Simulation summary

| crystal | space group | case | theory | remark | result |
|---|---|---|---|---|---|
| rutile VO2 | P42/mnm | (100) surface, 4.5 Å film | DFT (PBEsol) | - | mean NN distance 1.790 Å; slab thickness d between the centres of the outermost atoms 4.146 Å; shortest interatomic distance 1.788 Å |
| hcp Co | P63/mmc | (0001) surface, 13.9 Å film | DFT (PBEsol) | - | mean NN distance 2.406 Å; slab thickness d between the centres of the outermost atoms 11.81 Å; shortest interatomic distance 2.390 Å |
| hexagonal CdPbTe$_{2}$ | P6$_{3}$mc, hexagonal | two-dimensional crystal, 2L | rVV10 | - | mean NN distance 2.930 Å; thickness d from the bottommost to the topmost atom 14.26 Å; mean layer spacing 8.567 Å |
| PbO | P4/nmm | sheet, 2 layers | rVV10 | - | mean NN distance 2.361 Å; thickness d from the bottommost to the topmost atom 7.497 Å; mean layer spacing 5.081 Å |
| trigonal Sn$_{2}$ZnNi(10-10) | P-3m1, trigonal | 3.6 Å slab | DFT (PBEsol) | - | mean NN distance 2.515 Å; slab thickness d between the centres of the outermost atoms 1.912 Å; shortest interatomic distance 2.487 Å |
| 3R-MoSSe | R3m | sheet, 5 layers | PBE+D3(BJ) | - | mean NN distance 2.445 Å; thickness d from the bottommost to the topmost atom 28.07 Å; mean layer spacing 6.206 Å |
| hexagonal AlN | P-6m2, hexagonal | two-dimensional crystal, 3L | rVV10 | - | mean NN distance 1.813 Å; thickness d from the bottommost to the topmost atom 6.041 Å; mean layer spacing 3.018 Å |
| Al3As2Sb | P3m1 | (11-20) surface, 10.3 Å film | DFT (PBEsol) | - | mean NN distance 2.481 Å; slab thickness d between the centres of the outermost atoms 9.290 Å; shortest interatomic distance 2.423 Å |
| wurtzite BP(10-10) | P6$_{3}$mc, hexagonal | 11.0 Å slab | DFT (PBEsol) | - | mean NN distance 1.912 Å; slab thickness d between the centres of the outermost atoms 9.190 Å; shortest interatomic distance 1.825 Å |
| trigonal SnPb$_{2}$SSe$_{2}$(11-20) | P3m1, trigonal | 8.6 Å slab | DFT (PBE) | - | mean NN distance 2.773 Å; slab thickness d between the centres of the outermost atoms 6.583 Å; shortest interatomic distance 2.632 Å |
| rhombohedral CuAgSrSi(11-20) | R3m, rhombohedral | 6.3 Å slab | DFT-LDA | - | mean NN distance 2.518 Å; slab thickness d between the centres of the outermost atoms 5.279 Å; shortest interatomic distance 2.256 Å |
| monoclinic In$_{2}$O$_{3}$(001) | C2/m, monoclinic | 6.6 Å slab | DFT (PBEsol) | - | mean NN distance 2.149 Å; slab thickness d between the centres of the outermost atoms 4.455 Å; shortest interatomic distance 2.101 Å |
| B2CTe | P3m1 | sheet, 3 layers | rev-vdW-DF2 | doubtful: differences from other cells or methods may come from unequal k-meshes, smearings or other settings | mean NN distance 1.805 Å; thickness d from the bottommost to the topmost atom 15.62 Å; mean layer spacing 6.247 Å |
| monoclinic Sb$_{3}$GaSe$_{4}$Te$_{2}$ | Cm, monoclinic | two-dimensional crystal, 2L | r²SCAN+D3(BJ) | - | mean NN distance 2.733 Å; thickness d from the bottommost to the topmost atom 16.50 Å; mean layer spacing 9.737 Å |
| monoclinic NbScY$_{2}$O$_{7}$(010) | Cm, monoclinic | 9.6 Å slab | DFT (PBE) | - | mean NN distance 1.959 Å; slab thickness d between the centres of the outermost atoms 8.257 Å; shortest interatomic distance 1.821 Å |
| TiNiGe2 | Pmn21 | (100) surface, 3.9 Å film | r2SCAN meta-GGA | - | mean NN distance 2.439 Å; slab thickness d between the centres of the outermost atoms 2.886 Å; shortest interatomic distance 2.393 Å |